{"compound": "hexagonal boron nitride", "system": "boron antisite on the nitrogen site adjacent to an aluminum-for-boron substitution (B_N–Al_B)", "method": "HSE06", "remark": "Al_B–B_N(+4) may not be converged; shallow levels aren't counted", "highest thermodynamically stable charge state [e]": 4}